## CuPtSb (space group F-43m)
BLYP results
remark: doubtful: it includes the strain energy of another functional's geometry
ΔEf: -0.2 eV per atom

## BaGeAs (space group P-6m2)
GGA-PBEsol results
ΔEf: -0.7 eV per atom

## Co8Fe4SiGe3 (space group Pm-3m)
GGA-PBEsol results
ΔEf: -0.2 eV per atom

## Mn4Fe4PdPtNi2 (space group Cm)
GGA-PBEsol results
remark: doubtful
ΔEf: 0.0 eV per atom

## Ta5NbIn2 (space group I4/mmm)
HSE results
ΔEf: 0.0 eV per atom

## Y3BiTe2 (space group C2/m)
PET-OMat-S (machine-learned potential) results
ΔEf: -1.2 eV per atom

## Sr3SeTe2 (space group Immm)
SevenNet-l3i5 (machine-learned potential) results
ΔEf: -1.8 eV per atom

## RuAlGa (space group Fdd2)
SCAN results
remark: doubtful: it includes the strain energy of another functional's geometry
ΔEf: -0.7 eV per atom

## Fe6Co4PdNi (space group P4mm)
SevenNet-0 (machine-learned potential) results
remark: doubtful: it relaxed to a cell whose proportions differ from the given one's by over 8%
ΔEf: 0.0 eV per atom

## CrB-type YGe
r²SCAN results
ΔEf: -1.0 eV per atom

## WReO6 (space group Amm2)
r2SCAN+rVV10 results
remark: doubtful: it includes the strain energy of another functional's geometry
ΔEf: -1.9 eV per atom

## InGeS3 (space group C2/m), sheet, 1 layer
HSE06+D3(BJ) results
remark: doubtful: it includes the strain energy of another functional's geometry
ΔEf: -0.5 eV per atom

## MgYPd2 (space group P4/mmm)
r2SCAN+D3(BJ) results
ΔEf: -0.8 eV per atom

## Ni3P (space group Cmcm)
r2SCAN+rVV10 results
ΔEf: -0.4 eV per atom
observed: Ni3P (I-4): formation enthalpy -50.2 kcal/mol (298 K)

## NdIrSi3 (space group I4mm)
GGA-PBEsol results
ΔEf: -0.9 eV per atom

## SrCa2Ga9 (space group R-3m)
HSE results
ΔEf: -0.3 eV per atom

## Ba2Ge2AsP3 (space group C2)
GGA-PBEsol results
ΔEf: -0.6 eV per atom

## ZrAuCu (space group P-6m2)
MS1 results
remark: doubtful: it includes the strain energy of another functional's geometry
ΔEf: -0.5 eV per atom

## V3B4 (space group Immm)
MACE-MPA-0 (machine-learned potential) results
ΔEf: -0.8 eV per atom
observed: formation enthalpy -486.6 kJ/mol (298 K)

## Ba2CPNBr2 (space group Cm)
r²SCAN results
ΔEf: -1.5 eV per atom

## Ba2Pt2In (space group C2/c)
GGA-PBEsol results
ΔEf: -0.7 eV per atom

## Hf4Fe4Ir2Rh2AlIn3 (space group Fmm2)
TPSS results
remark: doubtful: it includes the strain energy of another functional's geometry
ΔEf: -0.5 eV per atom

## CaY3Bi4 (space group P2/c)
GGA-PBEsol results
ΔEf: -0.9 eV per atom

## Ni3AuZn2 (space group P4/mmm)
GGA-PBEsol results
ΔEf: -0.2 eV per atom

## YbZnPb (space group P63mc)
HSE results
remark: doubtful: it includes the strain energy of another functional's geometry
ΔEf: -0.4 eV per atom

## Ti3GaC (space group P4/mbm)
PET-OMAD-S (machine-learned potential) results
remark: doubtful
ΔEf: -0.7 eV per atom

## Ta4Nb5 (space group I4/mmm)
HSE results
remark: doubtful: it includes the strain energy of another functional's geometry
ΔEf: 0.0 eV per atom

## ZrIn2Al (space group I4/mmm)
SCAN+rVV10 results
remark: doubtful: it includes the strain energy of another functional's geometry
ΔEf: -0.4 eV per atom

## V4Mo5 (space group C2/m)
GGA-PBEsol results
ΔEf: -0.1 eV per atom

## Sr2BiSbO4BrCl (space group Pm)
MACE-MPA-0 (machine-learned potential) results
ΔEf: -2.2 eV per atom

## La2LuScO6 (space group P-6m2)
SevenNet-0 (machine-learned potential) results
ΔEf: -3.6 eV per atom

## Cu4Al4S4TeSe3 (space group Pm)
GGA-PBEsol results
ΔEf: -0.6 eV per atom